Computed values

Crystal; Symmetry; Method; Remark; Result; expt.
zinc blende MgTe; -; r2SCAN+rVV10; -; "elongation of the crystal's equilibrium form 1; equilibrium morphology flatness 1; percentage area of the main crystallographic form in the equilibrium habit 99 %; ⟨γ⟩_Wulff 0.47 J/m^2; formation energy ΔE_f for a 5 nm crystallite -0.899 eV per atom; sphericity Ψ of the equilibrium particle shape 0.91"; -
copper arsenide (Cu3As); P63/mmc; rev-vdW-DF2; -; "density ρ 7.88 g/cm³; signed distance to the hull of all other phases (positive above) 120 meV per atom; DOS at the Fermi level 0.13 per eV per atom"; Cu3As (cubic, I-43d): density = 8 g/cm³
Wadsley–Roth Nb9VO25; -; r2SCAN; -; mean atomic volume 14 Å3/atom; -
Ag2Hg2SiSe3S2; C2; r2SCAN; -; "density ρ 6.21 g/cm³; E_coh 2.81 eV per atom"; -
hafnium zirconium tin nitride (HfZr2Sn2N2); R-3m; r2SCAN; -; net magnetic moment μ 0.0 Bohr magnetons per atom; -
CsCo2Al9; P6/mmm; r2SCAN; -; "density ρ 3.77 g/cm³; signed distance to the hull of all other phases (positive above) 7 meV per atom; E_coh 3.79 eV per atom; DOS at the Fermi level 0.29 per eV per atom"; -
NaCa4Mg2ScS8; C2/m; r2SCAN; -; "ionisation energy of a hydrogen-like donor 74.9 meV; donor Bohr radius 7.4 Å; static permittivity ε_s in the screened Coulomb potential of a point charge 13.1"; -
copper iridium oxide (Cu6IrO8); C2/m; r2SCAN; -; "density ρ 7.37 g/cm³; signed distance to the hull of all other phases (positive above) 148 meV per atom; E_coh 4.21 eV per atom; DOS at the Fermi level 0.32 per eV per atom"; -
K2BiSbTe4; R-3m; r2SCAN+rVV10; -; mean atomic volume 36 Å3/atom; -
ytterbium aluminum boride (Yb2Al47B98); P6/m; r2SCAN; -; calculated energy band gap 0.0 eV; -
gold aluminum sulfide (AuAlS2); R-3m; r2SCAN+rVV10; -; mean atomic volume 19 Å3/atom; -
nickel iron oxide (NiFe3O6); P1; r2SCAN+U; the magnetic order is undecided; net magnetic moment μ 0.4 Bohr magnetons per atom; -